First-principles data

Crystal; Space group; System; Functional; Remark; Result; observed
CaMgTe2; R-3m; -; PBEsol; -; "lowest optical phonon at the zone centre (negative if imaginary) 81.52 cm⁻¹; mean electronic relative permittivity 7.672; mean linear thermal expansion coefficient at 300 K 16.51 10⁻⁶/K; thermal expansion coefficient across the c axis at 300 K 17.16 10⁻⁶/K; thermal expansion coefficient along the c axis at 300 K 15.21 10⁻⁶/K; mean Grüneisen parameter at 300 K 1.592"; -
InGaNAs; Pmn2_1, No. 31; -; PBEsol; -; formation energy -0.11 eV per atom; -
KZnP; P4/nmm, No. 129; -; r²SCAN; -; formation energy -0.53 eV per atom; -
Sr2NiAuN; P4/mmm, No. 123; -; PBEsol; -; "elastic constant C33 237.6 GPa; elastic constant C44 29.00 GPa; Drude plasma energy (mean over directions) 3.751 eV; Drude plasma energy (in the basal plane) 2.976 eV; Drude plasma energy (along c) 4.949 eV; resistivity times mean free path, ρλ (mean over directions) 17.01 10⁻¹⁶ Ω m²"; -
PtNi; R-3m, No. 166; -; AM05; -; net magnetic moment 0.53 μB per atom; PtNi (disordered, Fm-3m): saturation moment per atom 0.25 μB (disordered, vibrating sample magnetometer)
L21 TiCu2Al; -; -1.5% uniaxial strain along [110]; EAM (force field); -; lowest optical phonon at the zone centre (negative if imaginary) 144.2 cm⁻¹; -
HfNbSi; Ima2, No. 46; on the lattice of HfWSi; r²SCAN; -; "density of states within about 0.2 eV of the Fermi level 0.522 states/eV per atom; Drude plasma energy (mean over directions) 4.054 eV; resistivity times mean free path, ρλ (mean over directions) 13.67 10⁻¹⁶ Ω m²"; -
Li2HgS2; I4/mmm; -; BEEF-vdW; without LO-TO splitting; highest zone-center phonon frequency 345 cm⁻¹; -
SrCaNI; P-3m1, No. 164; -; r²SCAN; -; computed band gap 2.45 eV; -
PdNiGe; P4/nmm, No. 129; +1% uniaxial strain along [001], other dimensions held; PBEsol; -; resistivity at 300 K 12.5 μΩ cm; -
Zr2Pt2GaSb; I-42d, No. 122; at 2 GPa; r²SCAN; -; lowest optical phonon at the zone centre (negative if imaginary) 100.2 cm⁻¹; -
zinc-blende ZnS; F-43m, No. 216; -; PBEsol; -; mean lattice thermal conductivity at 300 K with a single isotope of each element 47.97 W/(m K); -